Calculated properties

HSE06 run on NbSc2LiO6 in R3, rhombohedral, +1.5% (0001) biaxial strain finished: softest optical mode frequency at q = 0 (negative if unstable) = 153.5 1/cm
WC run on GaHCl in I4/mmm, tetragonal finished: cell volume per atom = 24.4 A^3/atom
PBEsol run on MnSrGe in P4/nmm, tetragonal, under uniaxial strain of -1% in the [001] direction finished: average transverse strain = 0.161 %
SevenNet-l3i5 (machine-learned potential) run on W2B3 in Imm2 (remark: without LO-TO splitting) finished: highest optical phonon frequency at Γ = 710 1/cm
r2SCAN run on CdRbAsF6 in P312, trigonal finished: cell volume per atom = 19.1 A^3/atom
r2SCAN run on Sn3FeRe2 in Cmmm, orthorhombic (remark: doubtful) finished: cell volume per atom = 19.8 A^3/atom
PBEsol run on RhPtMo2 in Cmmm, orthorhombic finished: density of states within about 0.2 eV of the Fermi energy = 0.738 states/eV per atom, average Fermi velocity = 4.619 10⁵ m/s, VRH shear modulus G = 167.6 GPa, Hill-averaged Young's modulus = 424.3 GPa, direction-averaged ωp = 6.672 eV, orientation-averaged ρλ product = 7.232 10⁻¹⁶ Ω m²
r2SCAN run on SnCsP in R3m, rhombohedral finished: cell volume per atom = 33.8 A^3/atom
AM05 run on SrClBr in R-3m, on the lattice of BaClBr finished: calculated min. direct gap = 4.508 eV
r2SCAN run on AuSr2Sb in Amm2, orthorhombic finished: softest optical mode frequency at q = 0 (negative if unstable) = 52.32 1/cm
PBEsol run on Ruddlesden-Popper SnBa2O4 in I4/mmm, tetragonal, +4.5% shear, axes [001] and [100] finished: calculated min. direct gap = 3.148 eV
GFN1-xTB (tight binding) run on Al4P3As in R3m finished: VRH shear modulus G = 35.52 GPa, Hill-averaged Young's modulus = 90.95 GPa, elastic modulus C11 = 124.5 GPa, elastic modulus C12 = 45.53 GPa, elastic modulus C13 = 37.10 GPa, elastic modulus C33 = 132.6 GPa
PBEsol on HSE06 bands + spin-orbit coupling run on ZnLiRbSe2 in I-4m2, tetragonal (remark: doubtful) finished: one-third of the trace of the electron mobility tensor at room temperature = 136.7 cm² V⁻¹ s⁻¹, ab-plane electron mobility μe at room temperature = 145.9 cm² V⁻¹ s⁻¹, μe,∥c (300 K) = 118.2 cm² V⁻¹ s⁻¹
PBEsol run on Au3B2 in R-3c, rhombohedral finished: E_f = 0.49 eV/atom
r2SCAN run on AlIrTiMg in F-43m, cubic, +2.4% (001) biaxial strain finished: calculated min. direct gap = 1.421 eV
HSE06 run on Ga3InPSb3 in P3m1, trigonal, under uniaxial strain of -1% in the [1-100] direction finished: energy difference ΔE with respect to the unstrained lattice = 0.677 meV atom⁻¹, uniaxial stress (tension positive) = -0.804 GPa